Calculated properties

formula, space group, system, method, remark, result
tetragonal ordered RuGe0.5Sn0.5, No. 123, "neutral antisite tin on the germanium sublattice, periodic cell with 32 atoms", HISS, -, mean density of states in a window of roughly ±0.4 eV centred on E_F 0.144 states/eV per atom
rhombohedral manganese nitride (Mn3N2), No. 167, -, PET-OMat-S (machine-learned potential), without LO-TO splitting, highest Γ-point phonon frequency 576 cm⁻¹
tetragonal lithium indium gallium selenide (Li2InGaSe4), No. 82, "neutral indium vacancy, periodic cell with 40 atoms", WC, -, total spin magnetic moment of the cell 1 μB; largest single-site spin moment (m_max) 0.185 μB
hexagonal rubidium zinc phosphide (RbZnP), No. 187, "germanium substitutional on phosphorus, on 1 of 12 sublattice sites", PET-OMat-S (machine-learned potential), -, energy of substitution 1.7 eV
orthorhombic strontium tin selenide (Sr2SnSe4), No. 40, -, r²SCAN, -, cell length a 10.55 Å; cell length b 10.81 Å; lattice parameter c 7.582 Å
cubic Ca2PtAu intermetallic, No. 225, -, HSE06, -, mean density of states in a window of roughly ±0.4 eV centred on E_F 0.390 states/eV per atom
cubic PdHg intermetallic, No. 198, "(001)-oriented surface, film thickness 10.4 Å", SevenNet-l3i5 (machine-learned potential), -, specific surface energy 0.6 J m-2
trigonal Hf4ZrSe6Te4, No. 156, "antimony substitutional on tellurium (site 2 of 4), on 1 of 12 sublattice sites", SCAN+rVV10, -, mean density of states in a window of roughly ±0.4 eV centred on E_F 0.204 states/eV per atom
Y2CN2O2, P-3m1, "(11-20) surface, 3.7 Å film", MVS, -, computed band gap 4.4 eV
tetragonal titanium iron platinum antimonide (Ti2FePtSb2), No. 122, -, GW (G0W0 from HSE06), -, computed band gap 1.1 eV
Si2GeC3, Cm, -, PET-OMat-S (machine-learned potential), -, ΔH_mix relative to SiC (P63mc) and GeC (P63mc) 6.538 meV per atom
tetragonal VW2Cr3 intermetallic, No. 123, "(110)-oriented surface, film thickness 8.4 Å", r²SCAN, -, mean density of states in a window of roughly ±0.2 eV centred on E_F 0.823 states/eV per atom
trigonal cobalt aluminum silicide (Co2AlSi2), No. 164, -, r2SCAN+rVV10+SOC, -, mean density of states in a window of roughly ±0.4 eV centred on E_F 0.320 states/eV per atom
orthorhombic rhodium zinc boride (Rh6Zn5B), No. 71, "(001)-oriented surface, film thickness 12.2 Å", HSE06, doubtful: it includes the strain energy of another functional's geometry, specific surface energy 1.7 J m-2
hexagonal IrAl2 intermetallic, No. 189, -, PBEsol, -, atomic volume 14 Å3/atom
orthorhombic Ca2Zn4Ga3Al intermetallic, No. 21, "indium substitutional on gallium (5-fold site), on 1 of 9 sublattice sites", PBEsol, -, energy of substitution 0.4 eV
ZnTa2O6, P42/mnm, "Mo substituting for Zn, 1 in 4", HSE06, -, cell length a 4.794 Å; lattice parameter c 9.089 Å; mean dopant–neighbour distance over the 6 closest atoms 2.135 Å; change in average atomic volume 0.960 %
monoclinic copper indium antimonide (Cu2In2Sb), No. 12, "(110)-oriented surface, film thickness 10.5 Å", r²SCAN, doubtful: it includes the strain energy of another functional's geometry, specific surface energy 0.2 J m-2
tetragonal rubidium sodium scandium bromide (Rb2NaScBr6), No. 87, "sulfur substitutional on bromine (2-fold site), on 1 of 30 sublattice sites", revM06, -, computed gap between the highest occupied and lowest unoccupied levels 3.339 eV; total spin magnetic moment of the cell 1 μB; largest single-site spin moment (m_max) 0.509 μB
tetragonal barium lanthanum copper oxide (BaLaCuO4), No. 107, -, r²SCAN, -, cell length a 3.891 Å; lattice parameter c 12.99 Å
monoclinic Ag2B2SSe3, No. 5, "(100)-oriented surface, film thickness 13.5 Å", HLE17, -, computed minimum direct band gap 2.260 eV
Sn2Pt3S3Se7, P3m1, "Cr substituting for Sn (next to 6 Se), 1 in 6", rVV10, -, mean density of states in a window of roughly ±0.4 eV centred on E_F 0.222 states/eV per atom; degree of spin polarisation around E_F 10.59 %; total spin magnetic moment of the cell 2.886 μB; largest single-site spin moment (m_max) 2.738 μB
Cs2NaVF6, R-3m, "neutral V vacancy (site 2 of 2), 40-atom cell", PBEsol, -, mean outward NN displacement Δr around the defect 0.517 Å; max. displacement of host atoms 1.223 Å
tetragonal lutetium molybdenum oxide (Lu2MoO6), No. 121, "(101)-oriented surface, film thickness 7.7 Å", PBEsol, -, specific surface energy 0.7 J m-2
LuB2C, Pbam, "N substituting for C, 1 in 8", optB88-vdW, doubtful: it includes the strain energy of another functional's geometry, energy of substitution -0.9 eV
tetragonal WPd6Zn intermetallic, No. 123, "neutral antisite tungsten on the zinc sublattice, periodic cell with 32 atoms", r²SCAN, -, mean outward NN displacement Δr around the defect -0.034 Å; max. displacement of host atoms 0.057 Å
cubic Ca2PdAu intermetallic, No. 225, "(110)-oriented surface, film thickness 12.5 Å", HSE06, doubtful: it includes the strain energy of another functional's geometry, specific surface energy 0.7 J m-2
orthorhombic VPd5 intermetallic, No. 65, -, optPBE-vdW, -, net spin moment 0.2 μB/atom
orthorhombic cobalt chromium arsenide (CoCrAs2), No. 31, -, PBEsol+SOC, -, computed band gap 0.0 eV
tetragonal FePt4 intermetallic, No. 87, -, PBEsol+DMFT, -, max. long-lived d moment (PM state) 2.815 μB; maximum short-time (τ = 0) d-shell moment 2.976 μB
cubic francium sodium aluminum chloride (Fr2NaAlCl6), No. 225, "(110)-oriented surface, film thickness 7.3 Å", HSE06, -, electron affinity 2.3 eV
tetragonal magnesium copper titanium sulfide (MgCu2TiS4), No. 82, -, PBEsol, doubtful, effective mass of electrons 1.37 m₀